Computed values

r2SCAN molecular dynamics gives the recoil ejection of O from the surface of fluorinated monoclinic HfO2(-111) at a coverage of 18.3 F nm⁻² (O atom 2.94 Å below the topmost atom, with 4 O-Hf bonds to the surface, 18.95 eV recoil along the outward surface normal, 1.31 nm² cell, 0 K, single trajectory) an O kinetic energy perpendicular to the surface at 48.35 fs of 0.90 eV, an O kinetic energy perpendicular to the surface at 66.13 fs of 0.49 eV, an O kinetic energy perpendicular to the surface at 89.08 fs of 0.34 eV, an O kinetic energy perpendicular to the surface at 115.1 fs of 0.30 eV and an O kinetic energy perpendicular to the surface at 142.24 fs of 0.28 eV.
r2SCAN molecular dynamics predicts that the recoil ejection of O from the surface of initially bare cubic TaN(100), then modified (added O: 5.2 per nm²) (outermost surface O, 2-fold coordinated to Ta, one run after a 8.864 eV kick straight out along the normal, lateral cell area 0.77 nm², 0 K) has an O kinetic energy perpendicular to the surface at 5.39 fs of 7.05 eV, an O kinetic energy perpendicular to the surface at 11.87 fs of 4.17 eV, an O kinetic energy perpendicular to the surface at 20.43 fs of 2.47 eV, an O kinetic energy perpendicular to the surface at 29.12 fs of 1.66 eV, an O kinetic energy perpendicular to the surface at 41.64 fs of 1.08 eV and an O kinetic energy perpendicular to the surface at 58.81 fs of 0.76 eV.